First-principles data

formula	symmetry	method	net moment with spins free to turn [μB per formula unit]
Heusler MnFe$_2$Si	-	r2SCAN, by a search for non-collinear orders	0.00
hausmannite (Mn$_3$O$_4$)	-	r2SCAN, by a search for non-collinear orders	0.00
TcCu$_2$Cl$_6$	R$\bar{3}$	r2SCAN+rVV10, by a search for non-collinear orders	0.00
VMg$_2$O$_3$	P$\bar{3}$m1	r2SCAN+U, by a search for non-collinear orders	0.00